First-principles data

Formula, Space group, Case, Functional, Remark, Result
SrFeSi4O10, P4/ncc, interstitial O, r²SCAN+U, -, binding energy of one added O atom 0.41 eV; volume that one added O atom takes up -16.4 Å³; change of the cell's net moment with one O atom added 0.00 μB; size of the change of volume on adding one O atom 16.4 Å³
K24Mo11O45, Pm, interstitial O, DFT (r2SCAN), -, binding energy of one added O atom 1.11 eV; volume that one added O atom takes up 0.1 Å³; change of the cell's net moment with one O atom added 0.00 μB
Sn6NbZr11, P-31m, O interstitial defect, DFT (r2SCAN), -, binding energy of one added O atom 3.61 eV; volume that one added O atom takes up 11.7 Å³; change of the cell's net moment with one O atom added -0.86 μB
Hf2Ge, I4/mcm, O interstitial defect, DFT (r2SCAN), -, binding energy of one added O atom 4.35 eV; volume that one added O atom takes up 8.2 Å³; change of the cell's net moment with one O atom added 0.00 μB
Co3Ti2Si, P63/mmc, O interstitial defect, DFT (r2SCAN), -, binding energy of one added O atom 2.02 eV; volume that one added O atom takes up 10.9 Å³
Cu4YBa3O8, P4/mmm, interstitial O, DFT (r2SCAN), -, binding energy of one added O atom 0.98 eV; volume that one added O atom takes up -1.2 Å³; change of the cell's net moment with one O atom added -0.26 μB; size of the change of volume on adding one O atom 1.2 Å³
Nb5Si3, I4/mcm, O interstitial defect, DFT (r2SCAN), -, binding energy of one added O atom 2.72 eV; volume that one added O atom takes up 6.5 Å³; change of the cell's net moment with one O atom added 0.00 μB
Zn3Sr4Si3O13, P-43n, interstitial O, DFT (r2SCAN), -, binding energy of one added O atom 0.68 eV; volume that one added O atom takes up -21.8 Å³; change of the cell's net moment with one O atom added 0.00 μB
Nb5Ge3B, Pnma, O interstitial defect, DFT (r2SCAN), -, binding energy of one added O atom 1.49 eV; volume that one added O atom takes up 7.1 Å³; change of the cell's net moment with one O atom added 0.00 μB
kappa-phase Re4Hf9B, -, O interstitial defect, DFT (r2SCAN), -, binding energy of one added O atom 5.96 eV; volume that one added O atom takes up 0.4 Å³; change of the cell's net moment with one O atom added 0.00 μB
NbAs, I41md, O interstitial defect, DFT (r2SCAN), -, binding energy of one added O atom 2.01 eV; volume that one added O atom takes up 8.8 Å³; change of the cell's net moment with one O atom added 0.00 μB
CoNi7La16O32, P2/m, interstitial O, r²SCAN+U, -, binding energy of one added O atom 0.62 eV; volume that one added O atom takes up 1.5 Å³; change of the cell's net moment with one O atom added 2 μB; size of the change of volume on adding one O atom 1.5 Å³
VTi8B18, R-3m, O interstitial defect, DFT (r2SCAN), -, binding energy of one added O atom -2.26 eV; volume that one added O atom takes up 11.3 Å³; change of the cell's net moment with one O atom added 0.00 μB
FeTiGe, Pnma, O interstitial defect, DFT (r2SCAN), -, binding energy of one added O atom 1.73 eV; volume that one added O atom takes up 8.8 Å³; change of the cell's net moment with one O atom added 0.53 μB
GaTi4Ge, Pmma, O interstitial defect, DFT (r2SCAN), -, binding energy of one added O atom 3.72 eV; volume that one added O atom takes up 8.4 Å³; change of the cell's net moment with one O atom added -3.05 μB
Ba5SrFe4O12, Cmmm, interstitial O, r²SCAN+U, -, binding energy of one added O atom 0.45 eV; volume that one added O atom takes up 0.9 Å³; change of the cell's net moment with one O atom added 0.00 μB; size of the change of volume on adding one O atom 0.9 Å³
Ti5GeSb3, P63/mcm, O interstitial defect, DFT (PBEsol), -, binding energy of one added O atom 1.93 eV; volume that one added O atom takes up 13.1 Å³; change of the cell's net moment with one O atom added 0.00 μB
Ga2Ca5, C2/c, O interstitial defect, DFT (r2SCAN), in a cell of 14 atoms, binding energy of one added O atom 5.69 eV; volume that one added O atom takes up -22.0 Å³
Ba4Sm2Cu5NbO14, P4/mbm, interstitial O, DFT (r2SCAN), 4f moments left out, binding energy of one added O atom 1.15 eV; volume that one added O atom takes up 0.1 Å³; change of the cell's net moment with one O atom added 0.00 μB; size of the change of volume on adding one O atom 0.1 Å³
SnBa3O5, P4/mmm, interstitial O, DFT (r2SCAN), -, binding energy of one added O atom 0.31 eV; volume that one added O atom takes up 10.4 Å³; change of the cell's net moment with one O atom added 0.00 μB
FeGd2SbO7, Imma, interstitial O, r²SCAN+U, -, binding energy of one added O atom -1.00 eV; volume that one added O atom takes up 10.3 Å³; change of the cell's net moment with one O atom added 0.00 μB; size of the change of volume on adding one O atom 10.3 Å³
Nb2Sr6O11, P1, interstitial O, r²SCAN+rVV10, -, binding energy of one added O atom -0.17 eV; volume that one added O atom takes up 4.1 Å³; change of the cell's net moment with one O atom added 0.00 μB
Ti5SiSb3, Pnma, O interstitial defect, DFT (r2SCAN), -, binding energy of one added O atom 2.83 eV; volume that one added O atom takes up 8.6 Å³; change of the cell's net moment with one O atom added -0.59 μB
TaCu5La2Ba4O14, P4/mbm, interstitial O, DFT (PBEsol), -, binding energy of one added O atom 1.00 eV; volume that one added O atom takes up -3.1 Å³; change of the cell's net moment with one O atom added -0.59 μB; size of the change of volume on adding one O atom 3.1 Å³
SrFe3P3O12, Imma, interstitial O, r²SCAN+U, -, binding energy of one added O atom -1.00 eV; volume that one added O atom takes up 5.4 Å³; change of the cell's net moment with one O atom added 0.00 μB; size of the change of volume on adding one O atom 5.4 Å³